Computed values

| compound | symmetry | case | functional | remark | result |
|---|---|---|---|---|---|
| Ni2GeSi | P21/m | +2% biaxial strain in the (001) plane | WC | - | electronic DOS in a window of about ±0.2 eV centered on the Fermi energy 0.267 states/eV per atom; energy relative to the unstrained structure 8.319 meV atom⁻¹; mean in-plane stress σ∥ (positive = tensile) 5.054 GPa |
| TiMnScSi2 | C2/m | - | r2SCAN meta-GGA | - | electronic DOS in a window of about ±0.2 eV centered on the Fermi energy 0.721 states/eV per atom |
| IrVSi | P-62m | - | OFR2 | - | electronic DOS in a window of about ±0.2 eV centered on the Fermi energy 0.738 states/eV per atom; spin polarization near EF 45.26 %; highest spin moment of any atom 1.382 Bohr magnetons |
| TaSnTiSe6 | P3m1 | - | HSE06+D3(BJ) | - | electronic DOS in a window of about ±0.2 eV centered on the Fermi energy 0.247 states/eV per atom |
| AlPt2Pd2 | I4/mmm | - | r2SCAN meta-GGA | - | electronic DOS in a window of about ±0.2 eV centered on the Fermi energy 0.904 states/eV per atom |
| Au3Mn2 | I4/mmm | - | revTPSS | - | electronic DOS in a window of about ±0.2 eV centered on the Fermi energy 0.407 states/eV per atom; spin polarization near EF -23.88 %; highest spin moment of any atom 3.926 Bohr magnetons |
| MgSn3N4 | I4/mmm | - | r2SCAN meta-GGA | - | electronic DOS in a window of about ±0.2 eV centered on the Fermi energy 0.191 states/eV per atom |
| Sc2SbSe | R-3m | - | WC | - | electronic DOS in a window of about ±0.2 eV centered on the Fermi energy 0.503 states/eV per atom; average electron speed at the Fermi level 4.711 10⁵ m/s |
| SnVSe2Te2 | P2/m | - | PBEsol+SOC | not the ground state | electronic DOS in a window of about ±0.2 eV centered on the Fermi energy 0.724 states/eV per atom; highest spin moment of any atom 1.051 Bohr magnetons; magnitude of the largest atomic orbital magnetic moment 0.037 Bohr magnetons |
| PtFe2Co3 | P3m1 | - | HSE06 hybrid DFT | - | electronic DOS in a window of about ±0.2 eV centered on the Fermi energy 0.378 states/eV per atom; spin polarization near EF -40.27 %; highest spin moment of any atom 3.368 Bohr magnetons |
| Ti2ZnMgIr4 | I4/mmm | - | HSE06 hybrid DFT | - | electronic DOS in a window of about ±0.2 eV centered on the Fermi energy 0.061 states/eV per atom |
| ZrTi2Se2Te4 | P3m1 | biaxially strained by +1.6% in the (0001) plane | rVV10 | - | electronic DOS in a window of about ±0.2 eV centered on the Fermi energy 0.771 states/eV per atom; energy relative to the unstrained structure 4.303 meV atom⁻¹; mean in-plane stress σ∥ (positive = tensile) 1.384 GPa |
| Bi2Pb7 | P-31m | biaxially strained by -2.4% in the (0001) plane | DFT-LDA | doubtful: the k-mesh, or the interpolation on it, may be too coarse | electronic DOS in a window of about ±0.2 eV centered on the Fermi energy 0.610 states/eV per atom; energy relative to the unstrained structure 7.452 meV atom⁻¹; mean in-plane stress σ∥ (positive = tensile) -2.010 GPa |
| gamma-molybdenum monocarbide | - | +1% [1-100] uniaxial strain | SCAN | - | electronic DOS in a window of about ±0.2 eV centered on the Fermi energy 0.198 states/eV per atom; average electron speed at the Fermi level 5.788 10⁵ m/s; energy relative to the unstrained structure 2.056 meV atom⁻¹; uniaxial stress (tension positive) 5.733 GPa |
| nickel germanide | C2/m | - | HSE06 hybrid DFT | - | electronic DOS in a window of about ±0.2 eV centered on the Fermi energy 0.242 states/eV per atom |
| RhTa5 | Cmmm | +3% [100] uniaxial strain, lateral dimensions fixed | HSE06 hybrid DFT | - | electronic DOS in a window of about ±0.2 eV centered on the Fermi energy 0.574 states/eV per atom; energy relative to the unstrained structure 14.49 meV atom⁻¹; uniaxial stress (tension positive) 8.415 GPa |
| SnCdSTe | I-4m2 | - | r2SCAN meta-GGA | - | electronic DOS in a window of about ±0.2 eV centered on the Fermi energy 0.172 states/eV per atom |
| ScTiZr6 | P-6m2 | - | PBEsol+SOC | - | electronic DOS in a window of about ±0.2 eV centered on the Fermi energy 0.847 states/eV per atom |
| α-PtTi | - | +3% [010] uniaxial strain | WC | - | electronic DOS in a window of about ±0.2 eV centered on the Fermi energy 1.170 states/eV per atom; average electron speed at the Fermi level 2.815 10⁵ m/s; uniaxial stress (tension positive) 7.671 GPa |
| Ni2SrP2 | I4/mmm | - | WC | - | electronic DOS in a window of about ±0.2 eV centered on the Fermi energy 0.629 states/eV per atom |
| KCs5As2 | P-6m2 | - | WC | - | electronic DOS in a window of about ±0.2 eV centered on the Fermi energy 0.315 states/eV per atom |
| Au2LaSbAs | P4/nmm | - | HSE12s | - | electronic DOS in a window of about ±0.2 eV centered on the Fermi energy 0.203 states/eV per atom |
| FeRh2Pt3 | P3m1 | - | optB88-vdW | - | electronic DOS in a window of about ±0.2 eV centered on the Fermi energy 1.417 states/eV per atom; spin polarization near EF 3.30 %; highest spin moment of any atom 2.677 Bohr magnetons |
| CuBi | Pmma | -2% biaxial strain in the (001) plane | r2SCAN+D3(BJ) | doubtful | electronic DOS in a window of about ±0.2 eV centered on the Fermi energy 0.290 states/eV per atom |
| RhIrSi2 | P2_1/m | biaxially strained by -1% in the (010) plane | DFT (PBEsol) | doubtful: the average over energy may be far from the value at the Fermi level itself, and can even change the other way | electronic DOS in a window of about ±0.2 eV centered on the Fermi energy 0.367 states/eV per atom |
| SnPt6Sr2 | C2/m | - | HSE06 hybrid DFT | - | electronic DOS in a window of about ±0.2 eV centered on the Fermi energy 0.283 states/eV per atom |
| IrW4Ti5 | P4/mmm | - | r2SCAN-L | - | electronic DOS in a window of about ±0.2 eV centered on the Fermi energy 1.275 states/eV per atom |
| Al3S2 | R-3m | on the lattice of Al3Se2 | BEEF-vdW | - | electronic DOS in a window of about ±0.2 eV centered on the Fermi energy 0.205 states/eV per atom |
| In4ScY3 | Im-3m | - | TPSS | - | electronic DOS in a window of about ±0.2 eV centered on the Fermi energy 0.536 states/eV per atom |
| Ag3RbBr6 | Cmmm | - | DFT (PBEsol) | - | electronic DOS in a window of about ±0.2 eV centered on the Fermi energy 0.354 states/eV per atom |
| CuAsSe4 | C2/m | - | r2SCAN+D3(BJ) | - | electronic DOS in a window of about ±0.2 eV centered on the Fermi energy 0.506 states/eV per atom |
| Ir3Se4 | R-3m | - | r2SCAN+rVV10 | - | electronic DOS in a window of about ±0.2 eV centered on the Fermi energy 0.724 states/eV per atom |